CH₃I* on Co/Si-terminated CoSi(100) / detailed balance with unit sticking on optB88-vdW//rev-vdW-DF2 (remark: the same calculation in rev-vdW-DF2 missed its lab check on binding energies) / log10 of the desorption rate constant in s⁻¹ (200 °C) 4.8 / log10 of the desorption rate constant in s⁻¹ (300 °C) 6.5 / log10 of the desorption rate constant in s⁻¹ (400 °C) 7.7
CH₃NC(CH₃)NCH₂_ads on cobalt (0001) / detailed balance with unit sticking on rev-vdW-DF2 (remark: this method missed its lab check on binding energies) / log10 of the desorption rate constant in s⁻¹ (200 °C) -7.5 / log10 of the desorption rate constant in s⁻¹ (300 °C) -3.0 / log10 of the desorption rate constant in s⁻¹ (400 °C) 0.2
HCHO_ads on tungsten (110) / detailed balance with unit sticking on optB88-vdW//rev-vdW-DF2 (remark: the same calculation in rev-vdW-DF2 missed its lab check on binding energies) / log10 of the desorption rate constant in s⁻¹ (200 °C) -7.6 / log10 of the desorption rate constant in s⁻¹ (300 °C) -3.3 / log10 of the desorption rate constant in s⁻¹ (400 °C) -0.3
CO adsorbed on Si-terminated NbSi2(10-12) / detailed balance with unit sticking on RPBE//rev-vdW-DF2 (remark: the same calculation in rev-vdW-DF2 missed its lab check on binding energies) / log10 of the desorption rate constant in s⁻¹ (200 °C) 5.4 / log10 of the desorption rate constant in s⁻¹ (300 °C) 7.2 / log10 of the desorption rate constant in s⁻¹ (400 °C) 8.4
H₂O* on Al/Rh-terminated RhAl(110) / detailed balance with unit sticking on optB88-vdW//rev-vdW-DF2 (remark: the same calculation in rev-vdW-DF2 missed its lab check on binding energies) / log10 of the desorption rate constant in s⁻¹ (200 °C) 9.9 / log10 of the desorption rate constant in s⁻¹ (300 °C) 10.7 / log10 of the desorption rate constant in s⁻¹ (400 °C) 11.3
Al(C2H5)2(acac) adsorbed on Al-terminated RuAl(100), acac: acetylacetonate / detailed balance with unit sticking on optB88-vdW//rev-vdW-DF2 (remark: the same calculation in rev-vdW-DF2 missed its lab check on binding energies) / log10 of the desorption rate constant in s⁻¹ (200 °C) -9.9 / log10 of the desorption rate constant in s⁻¹ (300 °C) -4.6 / log10 of the desorption rate constant in s⁻¹ (400 °C) -0.8
Ni(CO)₄* on Al/Ni-terminated NiAl(110) / detailed balance with unit sticking on rev-vdW-DF2 (remark: this method missed its lab check on binding energies) / log10 of the desorption rate constant in s⁻¹ (200 °C) 11.7 / log10 of the desorption rate constant in s⁻¹ (300 °C) 12.6 / log10 of the desorption rate constant in s⁻¹ (400 °C) 13.2
I* on Al/Sc-terminated Al₃Sc(111) / detailed balance with unit sticking on RPBE//rev-vdW-DF2 (remark: the same calculation in rev-vdW-DF2 missed its lab check on binding energies) / log10 of the desorption rate constant in s⁻¹ (200 °C) -12.5 / log10 of the desorption rate constant in s⁻¹ (300 °C) -7.9 / log10 of the desorption rate constant in s⁻¹ (400 °C) -4.7
HCl_ads on copper (111) / detailed balance with unit sticking on r²SCAN+rVV10//rev-vdW-DF2 (remark: the same calculation in rev-vdW-DF2 missed its lab check on binding energies) / log10 of the desorption rate constant in s⁻¹ (200 °C) 11.0 / log10 of the desorption rate constant in s⁻¹ (300 °C) 11.4 / log10 of the desorption rate constant in s⁻¹ (400 °C) 11.6
atomic Br surface species on the Al-terminated (110) face of Al₃Ti / detailed balance with unit sticking on rev-vdW-DF2 (remark: this method missed its lab check on binding energies) / log10 of the desorption rate constant in s⁻¹ (200 °C) -20.0 / log10 of the desorption rate constant in s⁻¹ (300 °C) -14.1 / log10 of the desorption rate constant in s⁻¹ (400 °C) -10.0
MoO₂I₂/t-MoSi₂(112) (Si-terminated) / detailed balance with unit sticking on r²SCAN+rVV10//rev-vdW-DF2 (remark: the same calculation in rev-vdW-DF2 missed its lab check on binding energies; the surface itself rearranges; some starts fell apart, so it may be short-lived) / log10 of the desorption rate constant in s⁻¹ (200 °C) -21.0 / log10 of the desorption rate constant in s⁻¹ (300 °C) -14.1 / log10 of the desorption rate constant in s⁻¹ (400 °C) -9.3
HN(CH₃)₂_ads on molybdenum (110) / detailed balance with unit sticking on r²SCAN+rVV10//rev-vdW-DF2 (remark: the same calculation in rev-vdW-DF2 missed its lab check on binding energies) / log10 of the desorption rate constant in s⁻¹ (200 °C) 2.3 / log10 of the desorption rate constant in s⁻¹ (300 °C) 4.8 / log10 of the desorption rate constant in s⁻¹ (400 °C) 6.5
TaF₄ on Al-terminated Al₃Ta(110) / detailed balance with unit sticking on rev-vdW-DF2 (remark: this method missed its lab check on binding energies) / log10 of the desorption rate constant in s⁻¹ (200 °C) -14.2 / log10 of the desorption rate constant in s⁻¹ (300 °C) -8.6 / log10 of the desorption rate constant in s⁻¹ (400 °C) -4.7
CFCOH_ads on ruthenium (0001) / detailed balance with unit sticking on RPBE//rev-vdW-DF2 (remark: the same calculation in rev-vdW-DF2 missed its lab check on binding energies) / log10 of the desorption rate constant in s⁻¹ (200 °C) -18.9 / log10 of the desorption rate constant in s⁻¹ (300 °C) -12.5 / log10 of the desorption rate constant in s⁻¹ (400 °C) -7.9
HCN adsorbed on Ni/Si-terminated NiSi(010) (axes b < a < c) / detailed balance with unit sticking on rev-vdW-DF2 (remark: this method missed its lab check on binding energies) / log10 of the desorption rate constant in s⁻¹ (200 °C) -1.4 / log10 of the desorption rate constant in s⁻¹ (300 °C) 1.8 / log10 of the desorption rate constant in s⁻¹ (400 °C) 4.0
Si₂Cl₆ on the Si-terminated C49-TiSi₂(021) surface (a < c < b) / detailed balance with unit sticking on rev-vdW-DF2 (remark: this method missed its lab check on binding energies) / log10 of the desorption rate constant in s⁻¹ (200 °C) 12.6 / log10 of the desorption rate constant in s⁻¹ (300 °C) 13.3 / log10 of the desorption rate constant in s⁻¹ (400 °C) 13.7
MoO₂Br₂/β-Mo₂N(001) (mixed Mo/N termination) / detailed balance with unit sticking on r²SCAN+rVV10//rev-vdW-DF2 (remark: the same calculation in rev-vdW-DF2 missed its lab check on binding energies) / log10 of the desorption rate constant in s⁻¹ (200 °C) -45.6 / log10 of the desorption rate constant in s⁻¹ (300 °C) -34.4 / log10 of the desorption rate constant in s⁻¹ (400 °C) -26.6
SiH₃I adsorbed on Si-terminated PtSi(011) (axes b < a < c) / detailed balance with unit sticking on r²SCAN+rVV10//rev-vdW-DF2 (remark: the same calculation in rev-vdW-DF2 missed its lab check on binding energies) / log10 of the desorption rate constant in s⁻¹ (200 °C) 10.2 / log10 of the desorption rate constant in s⁻¹ (300 °C) 11.1 / log10 of the desorption rate constant in s⁻¹ (400 °C) 11.6
N(CH3)3 adsorbed on Pt(111) / detailed balance with unit sticking on rev-vdW-DF2 (remark: this method missed its lab check on binding energies) / log10 of the desorption rate constant in s⁻¹ (200 °C) 2.9 / log10 of the desorption rate constant in s⁻¹ (300 °C) 5.3 / log10 of the desorption rate constant in s⁻¹ (400 °C) 7.0
TiI₄/γ-TiAl(110) (Al-terminated) / detailed balance with unit sticking on r²SCAN+rVV10//rev-vdW-DF2 (remark: the same calculation in rev-vdW-DF2 missed its lab check on binding energies; the energy of spin polarization is rev-vdW-DF2's; an adsorbed state has a lower form, perhaps behind a barrier; the slab's lower magnetic state isn't used) / log10 of the desorption rate constant in s⁻¹ (200 °C) 7.3 / log10 of the desorption rate constant in s⁻¹ (300 °C) 8.9 / log10 of the desorption rate constant in s⁻¹ (400 °C) 10.0
CH₃CH(CH₃)CH₃* on Al/Co-terminated CoAl(110) / detailed balance with unit sticking on optB88-vdW//rev-vdW-DF2 (remark: the same calculation in rev-vdW-DF2 missed its lab check on binding energies) / log10 of the desorption rate constant in s⁻¹ (200 °C) 10.1 / log10 of the desorption rate constant in s⁻¹ (300 °C) 11.0 / log10 of the desorption rate constant in s⁻¹ (400 °C) 11.6
SiH3CH3 adsorbed on Si-terminated HfSi(210) (axes b < c < a) / detailed balance with unit sticking on r²SCAN+rVV10//rev-vdW-DF2 (remark: the same calculation in rev-vdW-DF2 missed its lab check on binding energies) / log10 of the desorption rate constant in s⁻¹ (200 °C) 2.7 / log10 of the desorption rate constant in s⁻¹ (300 °C) 5.1 / log10 of the desorption rate constant in s⁻¹ (400 °C) 6.8
Ir(acac)3 adsorbed on Al/Ir-terminated IrAl(110), acac: acetylacetonate / detailed balance with unit sticking on rev-vdW-DF2 (remark: this method missed its lab check on binding energies) / log10 of the desorption rate constant in s⁻¹ (200 °C) 8.3 / log10 of the desorption rate constant in s⁻¹ (300 °C) 10.7 / log10 of the desorption rate constant in s⁻¹ (400 °C) 12.3
AlCl_ads on nickel (111) / detailed balance with unit sticking on rev-vdW-DF2 (remark: this method missed its lab check on binding energies) / log10 of the desorption rate constant in s⁻¹ (200 °C) -14.9 / log10 of the desorption rate constant in s⁻¹ (300 °C) -9.7 / log10 of the desorption rate constant in s⁻¹ (400 °C) -5.9
CH3I adsorbed on Si-terminated Mo3Si(110) / detailed balance with unit sticking on r²SCAN+rVV10//rev-vdW-DF2 (remark: the same calculation in rev-vdW-DF2 missed its lab check on binding energies) / log10 of the desorption rate constant in s⁻¹ (200 °C) 7.3 / log10 of the desorption rate constant in s⁻¹ (300 °C) 8.7 / log10 of the desorption rate constant in s⁻¹ (400 °C) 9.6
CpH* on CoSi₂(110) (Co/Si termination) / detailed balance with unit sticking on rev-vdW-DF2 (remark: this method missed its lab check on binding energies) / log10 of the desorption rate constant in s⁻¹ (200 °C) 2.4 / log10 of the desorption rate constant in s⁻¹ (300 °C) 5.2 / log10 of the desorption rate constant in s⁻¹ (400 °C) 7.2
RuO₄ on the Ru/Si-terminated CsCl-type RuSi(110) surface / detailed balance with unit sticking on optB88-vdW//rev-vdW-DF2 (remark: the same calculation in rev-vdW-DF2 missed its lab check on binding energies) / log10 of the desorption rate constant in s⁻¹ (200 °C) -37.9 / log10 of the desorption rate constant in s⁻¹ (300 °C) -28.3 / log10 of the desorption rate constant in s⁻¹ (400 °C) -21.6
SiCl₂(CH₃)₂_ads on iridium (111) / detailed balance with unit sticking on rev-vdW-DF2 (remark: this method missed its lab check on binding energies) / log10 of the desorption rate constant in s⁻¹ (200 °C) 10.6 / log10 of the desorption rate constant in s⁻¹ (300 °C) 11.5 / log10 of the desorption rate constant in s⁻¹ (400 °C) 12.1
HCN_ads on rhodium (211) / detailed balance with unit sticking on RPBE//rev-vdW-DF2 (remark: the same calculation in rev-vdW-DF2 missed its lab check on binding energies) / log10 of the desorption rate constant in s⁻¹ (200 °C) 3.6 / log10 of the desorption rate constant in s⁻¹ (300 °C) 6.0 / log10 of the desorption rate constant in s⁻¹ (400 °C) 7.6
H2 adsorbed on Si-terminated Mo5Si3(110) / detailed balance with unit sticking on optB88-vdW//rev-vdW-DF2 (remark: the same calculation in rev-vdW-DF2 missed its lab check on binding energies) / log10 of the desorption rate constant in s⁻¹ (200 °C) 11.3 / log10 of the desorption rate constant in s⁻¹ (300 °C) 11.2 / log10 of the desorption rate constant in s⁻¹ (400 °C) 11.2
CO adsorbed on Si-terminated IrSi(011) (axes b < a < c) / detailed balance with unit sticking on r²SCAN+rVV10//rev-vdW-DF2 (remark: the same calculation in rev-vdW-DF2 missed its lab check on binding energies) / log10 of the desorption rate constant in s⁻¹ (200 °C) -0.3 / log10 of the desorption rate constant in s⁻¹ (300 °C) 2.5 / log10 of the desorption rate constant in s⁻¹ (400 °C) 4.5